Calculated properties

With HSE06 hybrid DFT, we obtain for the (11-20) facet of SrCaNiZn [R3m, #160] (8.3 Å thick film) a computed band gap of 0.00 eV.
Calculations on ZnGeTe [P3m1, #156] with HSE06 hybrid DFT yield a computed band gap of 0.00 eV.
With HSEsol, we obtain for the (11-20) facet of ZnMoN2 [P6_3mc, #186] (4.3 Å thick film) a computed band gap of 0.68 eV.
Calculations on MgPb4S2Se3 [R3m, #160] with HISS+SOC yield a computed band gap of 0.41 eV.
Calculations on the (11-20) facet of La2AgIn3 [P3m1, #156] (7.3 Å thick film) with HSE06 hybrid DFT yield a computed band gap of 0.00 eV.
With HSE06 hybrid DFT, we obtain for CaNi2In2 [I4/mmm, #139] a computed band gap of 0.00 eV.
Calculations on the (100) facet of ScCo4Sb2 [P4_2/mnm, #136] (7.3 Å thick film) with BEEF-vdW yield a computed band gap of 0.00 eV.
With AM05, we obtain for Hf3Rh4Ni [P4/mmm, #123] a computed band gap of 0.00 eV.